Within r²SCAN, an O vacancy near the interface of HfO2/SiO2 on Si0.75Ge0.25(001) strained to Si (0.3 Å into the Si0.75Ge0.25 from interface 1, the upper (001) face of Si0.75Ge0.25 against SiO2, total charge 0, reaction: Si-Si + H2S → Si-SH + H-Si) (remark: one path at one site in one model; an end point may not be fully relaxed; not checked against measurements) is found to have an E_IS − E(site⁰) − E(H₂S, gas) of -0.97 eV.